Simulation summary

r²SCAN gives a V_{Ni}⁰ center (site 5 of 5) in La-Sc-Ni compound LaScNi₁₀ (space group Pmmm) (24-atom supercell) a density of states within about 0.4 eV of the Fermi level of 0.921 states/eV per atom, a spin polarisation near the Fermi level of -51.41 %, a net spin moment of the cell of 7.109 μB and a largest spin moment on one atom of 0.591 μB.

HSE06 gives Zn substituting for Al (site 2 of 2) in V12Al3Ge (space group Pmmm) (1 in 6) a density of states within about 0.4 eV of the Fermi level of 0.746 states/eV per atom.

HISS+SOC predicts that the Pd-Al compound Pd₂Al (space group Pnma) has a density of states within about 0.4 eV of the Fermi level of 0.286 states/eV per atom.

r2SCAN+D3(BJ) gives MoNb₂S₆Se₂W (space group P1) a density of states within about 0.4 eV of the Fermi level of 0.415 states/eV per atom and an energy of mixing from NbMoS3Se and NbWS3Se in the Cm structure of -1.429 meV/atom.

r²SCAN gives a P_{N} center in FK₂N₂ (space group P-1) (1 of 14 replaced) a density of states within about 0.4 eV of the Fermi level of 0.363 states/eV per atom.

r2SCAN+SOC gives a Hg_{Al} center (4-fold site) in Ba-Sr-Al-Sn compound Ba₃Sr₂Al₅Sn (space group P-6m2) (1 of 20 replaced) a density of states within about 0.4 eV of the Fermi level of 0.400 states/eV per atom.

r²SCAN predicts that a 2D form of Cl₄ORuTl has a density of states within about 0.4 eV of the Fermi level of 0.429 states/eV per atom.

LDA predicts that a V_{N}⁰ center in NO₂Zr₆ (space group Pnnm) (36-atom supercell) has a density of states within about 0.4 eV of the Fermi level of 0.624 states/eV per atom.

PBEsol gives a Ga_{Pt} center in Fe-Co-Pt-Ni compound Fe₄Co₂PtNi (space group P4/mmm) (1 of 4 replaced) a density of states within about 0.4 eV of the Fermi level of 1.115 states/eV per atom, a spin polarisation near the Fermi level of -23.11 %, a net spin moment of the cell of 55.63 μB and a largest spin moment on one atom of 2.600 μB.

r2SCAN+SOC predicts that a Se_{P} center in Ca₅P₂Sb (space group Fmmm) (1 of 8 replaced) has a density of states within about 0.4 eV of the Fermi level of 0.272 states/eV per atom.

N12 gives the Ba-Ir-Zn-In compound BaIrZnIn (space group R3m) a density of states within about 0.4 eV of the Fermi level of 0.593 states/eV per atom.

PBEsol predicts that a Lu_{Cd} center in cadmium selenide (CdSe) (space group Fm-3m) (1 of 16 replaced) has a density of states within about 0.4 eV of the Fermi level of 0.068 states/eV per atom.

r2SCAN+SOC gives a V_{Pt}⁰ center (next to 6 La and 1 Ru) in La-Ru-Pt-Pd compound La₆RuPt₂Pd (space group R3) (30-atom supercell) a density of states within about 0.4 eV of the Fermi level of 0.847 states/eV per atom.

LDA predicts that the Mg-La-Zn-Al compound MgLa₂Zn₃Al₄ (space group P-4m2) has a density of states within about 0.4 eV of the Fermi level of 0.320 states/eV per atom.

r²SCAN predicts that an Y_{Sn} center in ζ′-Au₅Sn (1 of 4 replaced) has a density of states within about 0.4 eV of the Fermi level of 0.296 states/eV per atom.

r²SCAN gives a Zn_{In} center in palladium indium oxide (Pd₂InO₄) (space group C2/c) (1 of 4 replaced) a density of states within about 0.4 eV of the Fermi level of 0.404 states/eV per atom.

r²SCAN gives a Mo_{Cr} center in palladium chromium oxide (PdCrO₄) (space group I4₁md) (1 of 4 replaced) a density of states within about 0.4 eV of the Fermi level of 0.289 states/eV per atom, a spin polarisation near the Fermi level of 59.86 %, a net spin moment of the cell of 7.902 μB and a largest spin moment on one atom of 2.174 μB.

HSE06 gives Ta2Mo4RuIr (space group Pmmm) a density of states within about 0.4 eV of the Fermi level of 0.755 states/eV per atom, a shear modulus (Hill average) of 119.5 GPa, a Young's modulus (Hill average) of 315.0 GPa, a highest zone-centre vibration of the computed cell of 280.9 cm⁻¹, a Poisson's ratio (Hill average) of 0.318 and a longitudinal speed of sound in a polycrystal of 5.697 km/s.

r2SCAN+rVV10 gives a neutral Ni vacancy (site 3 of 3) in Ni3Si (space group I4/mmm) (32-atom cell) a density of states within about 0.4 eV of the Fermi level of 0.866 states/eV per atom.

r2SCAN+rVV10 predicts that a V_{Ni}⁰ center (site 1 of 2) in Sc-Pd-Ni compound Sc₅PdNi₄ (space group P4/mmm) (40-atom supercell) has a density of states within about 0.4 eV of the Fermi level of 0.666 states/eV per atom.

LDA predicts that In substituting for Ni in B2 NiAl (space group Pm-3m) (1 in 16) has a density of states within about 0.4 eV of the Fermi level of 0.386 states/eV per atom.

mBEEF predicts that an Al_{Mg} center in Mg-Y-Rh compound MgYRh (space group Pnma) (1 of 8 replaced) has a density of states within about 0.4 eV of the Fermi level of 0.506 states/eV per atom.

r²SCAN predicts that the Rh-Cu compound RhCu₄ (space group I4/m) has a density of states within about 0.4 eV of the Fermi level of 0.585 states/eV per atom.

PBEsol gives a neutral Pt-on-W antisite (next to 8 Pt and 4 W) in WPt (space group Amm2) (36-atom cell) a density of states within about 0.4 eV of the Fermi level of 0.672 states/eV per atom.

AM05 predicts that a Mn_{Mg} center in Mg-Cu compound MgCu₅ (space group P6/mmm) (1 of 6 replaced) has a density of states within about 0.4 eV of the Fermi level of 0.346 states/eV per atom, a spin polarisation near the Fermi level of -8.27 %, a net spin moment of the cell of 4.329 μB and a largest spin moment on one atom of 4.182 μB.

vdW-DF2 predicts that a V_{Ga}⁰ center in La-Ga-Al compound La₅GaAl₂ (space group I4/mcm) (32-atom supercell) has a density of states within about 0.4 eV of the Fermi level of 1.105 states/eV per atom.

HSE06 gives Ag₂BBaSe₄ (space group I-42m) a density of states within about 0.4 eV of the Fermi level of 0.293 states/eV per atom.

PBEsol gives a Bᵢ⁰ center in hafnium gallium nitride (Hf₃GaN₂) (space group P6₃/mmc) (48-atom supercell) a density of states within about 0.4 eV of the Fermi level of 0.301 states/eV per atom.

r²SCAN predicts that the Y-Fe-Ni compound Y₃Fe₈Ni (space group R-3m) has a density of states within about 0.4 eV of the Fermi level of 0.670 states/eV per atom, a spin polarisation near the Fermi level of -47.68 % and a largest spin moment on one atom of 2.707 μB.

vdW-DF2 gives the Li-Zr compound LiZr₃ (space group I4/mmm) a density of states within about 0.4 eV of the Fermi level of 1.085 states/eV per atom.

PBEsol gives Ag substituting for Mn in MnFe3Co3Pt (space group P4mm) (1 in 4) (remark: not the ground state) a density of states within about 0.4 eV of the Fermi level of 1.240 states/eV per atom, a spin polarisation near the Fermi level of -15.48 %, a net spin moment of the cell of 58.92 μB and a largest spin moment on one atom of 3.022 μB.

r²SCAN predicts that barium aluminum germanide (Ba₇Al₄Ge₉) (space group Fmm2) has a density of states within about 0.4 eV of the Fermi level of 0.302 states/eV per atom.